Calculated properties

## reaction Sc(Me-amd)* → Sc(CH3NC(CH3)NCH2)* + H* on Sc/Si-terminated ScSi(010) (axes c < a < b), Me-amd: N,N'-dimethylacetamidinate
harmonic transition-state theory on optB88-vdW//rev-vdW-DF2 results
remark: the same calculation in rev-vdW-DF2 missed its lab check on barriers; the barrier may be too low, as DFT didn't follow the whole path
common logarithm of the rate constant of the back reaction in s⁻¹ per site, at 300 °C and unit coverages: 4.6

## SiIN(CH3)2* dissociation to N(CH3)2* + SiI* on NbSi2(10-12)-Si
harmonic transition-state theory on r2SCAN+rVV10//rev-vdW-DF2 results
remark: the same calculation in rev-vdW-DF2 missed its lab check on barriers; a pose with a barely broken bond is lower
common logarithm of the rate constant of the back reaction in s⁻¹ per site, at 300 °C and unit coverages: 6.5

## the reaction HI* + O* → OH* + I* on Si-terminated MnP-type RhSi(011) (axes b < a < c)
harmonic transition-state theory on optB88-vdW//rev-vdW-DF2 results
remark: the same calculation in rev-vdW-DF2 missed its lab check on barriers; probably too high; no saddle, as the path falls straight to the products
common logarithm of the rate constant of the back reaction in s⁻¹ per site, at 300 °C and unit coverages: -5.6

## the reaction Ir(EtCp)(cod)* → Ir(cyclo[CCH2CH2CHCHCH2CH2CH])(EtCp)* + H* on Ir(111), cod: 1,5-cyclooctadiene
harmonic transition-state theory on RPBE//rev-vdW-DF2 results
common logarithm of the rate constant of the back reaction in s⁻¹ per site, at 300 °C and unit coverages: -2.5
log10 γ at 300 °C, γ = reaction probability per gas-surface collision: -15.5

## reaction Mo((CH3)3CNH2)((CH3)3CN)(NH2)* → Mo((CH3)3CN)(NH2)* + (CH3)3CNH2* on Mo/N-terminated β-Mo2N(001)
harmonic transition-state theory on r2SCAN+rVV10//rev-vdW-DF2 results
remark: the same calculation in rev-vdW-DF2 missed its lab check on barriers; the program warned about an electronic state; the saddle is mainly another motion than the bond's breaking
common logarithm of the rate constant of the back reaction in s⁻¹ per site, at 300 °C and unit coverages: 4.3

## decomposition of the HCl adsorbate to Cl and H adatoms on mixed Hf/N-terminated HfN(100)
harmonic transition-state theory on optB88-vdW//rev-vdW-DF2 results
remark: the same calculation in rev-vdW-DF2 missed its lab check on barriers; the program warned about an electronic state; probably too high; no saddle, as the path falls straight to the products; a reactant or product has no intact minimum
common logarithm of the rate constant of the back reaction in s⁻¹ per site, at 300 °C and unit coverages: -9.1

## Ta(CH2)(CH3)* dissociation to Ta(CH3)* + CH2* on TaSi2(10-12)-Si
harmonic transition-state theory on optB88-vdW//rev-vdW-DF2 results
remark: the same calculation in rev-vdW-DF2 missed its lab check on barriers; the surface itself rearranges
common logarithm of the rate constant of the back reaction in s⁻¹ per site, at 300 °C and unit coverages: 4.7

## the reaction AlH(CH3)2Cl* + ScCl2* → Al(CH3)2Cl* + ScHCl2* on Al/Sc-terminated Al3Sc(111)
harmonic transition-state theory on rev-vdW-DF2 results
remark: this method missed its lab check on barriers; the barrier may be too low, as DFT didn't follow the whole path
common logarithm of the rate constant of the back reaction in s⁻¹ per site, at 300 °C and unit coverages: 11.9

## Co(CH2CHCH2)(CO)3* dissociation to Co(CH2CHCH2)(CO)2* + CO* on CoSi2(111)-Si
harmonic transition-state theory on optB88-vdW//rev-vdW-DF2 results
remark: the same calculation in rev-vdW-DF2 missed its lab check on barriers
common logarithm of the rate constant of the back reaction in s⁻¹ per site, at 300 °C and unit coverages: -3.0
log10 γ at 300 °C, γ = reaction probability per gas-surface collision: -4.2

## the reaction SiCl2* → SiCl* + Cl* on Co/Si-terminated CoSi(100) precovered with 10.2 O per nm², 1.17 nm² cell
harmonic transition-state theory on optB88-vdW//rev-vdW-DF2 results
remark: the same calculation in rev-vdW-DF2 missed its lab check on clean surfaces' barriers; the surface itself rearranges; the layer rearranges into a lower form than its reference; an adsorbed state may be short-lived; the layer has a lower arrangement that the search missed; the saddle has no imaginary mode on a rigid slab; may include a further rebuilding of the surface; may be too fast, as any rise to the separated fragments isn't counted
common logarithm of the rate constant of the back reaction in s⁻¹ per site, at 300 °C and unit coverages: 6.1

## NH3 + O → NH2 + OH reaction with all species adsorbed on Rh(211)
harmonic transition-state theory on rev-vdW-DF2 results
remark: this method missed its lab check on barriers
common logarithm of the rate constant of the back reaction in s⁻¹ per site, at 300 °C and unit coverages: 2.9

## dissociation of adsorbed CCHCHCHCHC into adsorbed CHCHCHC and CHC on the Si-terminated C54 TiSi2(111) surface
harmonic transition-state theory on r2SCAN+rVV10//rev-vdW-DF2 results
remark: the same calculation in rev-vdW-DF2 missed its lab check on barriers; the surface itself rearranges; the barrier may be far too high, as the path may not begin at the reactant's lowest pose
common logarithm of the rate constant of the back reaction in s⁻¹ per site, at 300 °C and unit coverages: 6.8

## the reaction Cu(CH3CH(CH2)CH3)* → Cu* + CH3CH(CH2)CH3* on Al-terminated θ-CuAl2(001)
harmonic transition-state theory on optB88-vdW//rev-vdW-DF2 results
remark: the same calculation in rev-vdW-DF2 missed its lab check on barriers; the surface itself rearranges
common logarithm of the rate constant of the back reaction in s⁻¹ per site, at 300 °C and unit coverages: 8.1

## reaction CHOH* → CH* + OH* on Si-terminated PtSi(011) (axes b < a < c)
harmonic transition-state theory on r2SCAN+rVV10//rev-vdW-DF2 results
remark: the same calculation in rev-vdW-DF2 missed its lab check on barriers; the surface itself rearranges
common logarithm of the rate constant of the back reaction in s⁻¹ per site, at 300 °C and unit coverages: -4.7

## reaction Zr(N(CH3)2)4* → Zr(CH3NCH2)(N(CH3)2)3* + H* on Si-terminated ZrSi2(021) (axes c < a < b)
harmonic transition-state theory on RPBE//rev-vdW-DF2 results
common logarithm of the rate constant of the back reaction in s⁻¹ per site, at 300 °C and unit coverages: -3.9
log10 γ at 300 °C, γ = reaction probability per gas-surface collision: -25.8

## decomposition of the HF adsorbate to F and H adatoms on mixed N/Ti-terminated TiN(100)
harmonic transition-state theory on rev-vdW-DF2 results
remark: this method missed its lab check on barriers; no saddle, as the path falls straight to the products; a reactant or product has no intact minimum
common logarithm of the rate constant of the back reaction in s⁻¹ per site, at 300 °C and unit coverages: 5.3

## the reaction RuOF* → RuO* + F* on Ru(0001) precovered with 13.8 Zn per nm², 1.02 nm² cell
harmonic transition-state theory on rev-vdW-DF2 results
remark: this method missed its lab check on clean surfaces' barriers; the surface itself rearranges
common logarithm of the rate constant of the back reaction in s⁻¹ per site, at 300 °C and unit coverages: 6.7

## decomposition of adsorbed Ta(NH)I3 to adsorbed Ta(NH)I2 and adsorbed I on the nitrogen-terminated (10-11) face of ε-TaN
harmonic transition-state theory on optB88-vdW//rev-vdW-DF2 results
remark: the same calculation in rev-vdW-DF2 missed its lab check on barriers; an earlier saddle may be higher; a reactant or product has no intact minimum
common logarithm of the rate constant of the back reaction in s⁻¹ per site, at 300 °C and unit coverages: 5.6

## elementary step Al(CH3)2Cl* + * → Al(CH3)2* + Cl* on Mo(321)
harmonic transition-state theory on r2SCAN+rVV10//rev-vdW-DF2 results
remark: the same calculation in rev-vdW-DF2 missed its lab check on barriers; it probably has a faster way to split; no saddle, as the path falls straight to the products
common logarithm of the rate constant of the back reaction in s⁻¹ per site, at 300 °C and unit coverages: 5.8
log10 γ at 300 °C, γ = reaction probability per gas-surface collision: 0.0

## cyclo[CH(SiCl3)CHCHCHCH](ad) → C5H5(ad) + SiCl3(ad) on MoSi2(112) (tetragonal, Si-terminated, C5H5 = cyclopentadienyl)
harmonic transition-state theory on optB88-vdW//rev-vdW-DF2 results
remark: the same calculation in rev-vdW-DF2 missed its lab check on barriers; the surface itself rearranges; the saddle is mainly another motion than the bond's breaking
common logarithm of the rate constant of the back reaction in s⁻¹ per site, at 300 °C and unit coverages: -1.8

## surface reaction Ti(N(CH3)2)4(ads) → Ti(N(CH3)2)3(ads) + N(CH3)2(ads) on Al3Ti(110) with Al termination
harmonic transition-state theory on RPBE//rev-vdW-DF2 results
remark: the barrier may be too low, as DFT didn't follow the whole path
common logarithm of the rate constant of the back reaction in s⁻¹ per site, at 300 °C and unit coverages: -2.6
log10 γ at 300 °C, γ = reaction probability per gas-surface collision: -20.1

## *Al(C2H5)2 + *RuCl4 → *Al(C2H5)2Cl + *RuCl3 on Al-terminated RuAl(100)
harmonic transition-state theory on r2SCAN+rVV10//rev-vdW-DF2 results
remark: the same calculation in rev-vdW-DF2 missed its lab check on barriers; a bond is so stretched that an adsorbate may be little more than its pieces
common logarithm of the rate constant of the back reaction in s⁻¹ per site, at 300 °C and unit coverages: 3.9

## SiCl2F2* -> SiClF2* + Cl* on δ-Ni2Si(100) with Ni termination, in the b < a < c setting
harmonic transition-state theory on RPBE//rev-vdW-DF2 results
common logarithm of the rate constant of the back reaction in s⁻¹ per site, at 300 °C and unit coverages: 0.2
log10 γ at 300 °C, γ = reaction probability per gas-surface collision: -8.7

## the reaction SiFN(CH3)2* → SiN(CH3)2* + F* on Ni/Si-terminated NiSi(111)
harmonic transition-state theory on RPBE//rev-vdW-DF2 results
common logarithm of the rate constant of the back reaction in s⁻¹ per site, at 300 °C and unit coverages: 3.8

## acac* + CH3CH2OH* → Hacac* + CH3CH2O* on Ni(111), Hacac: acetylacetone (enol), acac: acetylacetonate
harmonic transition-state theory on RPBE//rev-vdW-DF2 results
common logarithm of the rate constant of the back reaction in s⁻¹ per site, at 300 °C and unit coverages: 9.4

## Al(CH3CH(CH2)CH3)2* + RhCl3* → Al(CH3CH(CH2)CH3)2Cl* + RhCl2* on the Al/Rh-terminated RhAl(110) surface
harmonic transition-state theory on rev-vdW-DF2 results
remark: this method missed its lab check on barriers; an adsorbate has partly split
common logarithm of the rate constant of the back reaction in s⁻¹ per site, at 300 °C and unit coverages: -0.6

## Ni(tmeda)Cl2 + AlI2 → Ni(tmeda)Cl + AlClI2 with each species adsorbed on Al/Ni-terminated NiAl(110), tmeda: tetramethylethylenediamine
harmonic transition-state theory on RPBE//rev-vdW-DF2 results
remark: a pose with a barely broken bond is lower; further bonds break past the saddle
common logarithm of the rate constant of the back reaction in s⁻¹ per site, at 300 °C and unit coverages: 4.0

## elementary step SiH2F* + * → SiHF* + H* on W(110)
harmonic transition-state theory on RPBE//rev-vdW-DF2 results
common logarithm of the rate constant of the back reaction in s⁻¹ per site, at 300 °C and unit coverages: 8.9

## the reaction Co(acac)3* + H* → Co(acac)2* + Hacac* on Al/Co-terminated CoAl(110), Hacac: acetylacetone (enol), acac: acetylacetonate
harmonic transition-state theory on rev-vdW-DF2 results
remark: this method missed its lab check on barriers; DFT didn't follow the whole path
common logarithm of the rate constant of the back reaction in s⁻¹ per site, at 300 °C and unit coverages: -3.1

## the reaction WOCl4* + H* → WOCl3* + HCl* on Si-terminated tetragonal WSi2(112)
harmonic transition-state theory on r2SCAN+rVV10//rev-vdW-DF2 results
remark: the same calculation in rev-vdW-DF2 missed its lab check on barriers; the surface itself rearranges; the saddle is only one stage's, and another may be higher; a lower path, on which other bonds change too, may exist; the barrier may be far too high, as the path may not begin at the reactant's lowest pose; DFT didn't follow the whole path
common logarithm of the rate constant of the back reaction in s⁻¹ per site, at 300 °C and unit coverages: -0.7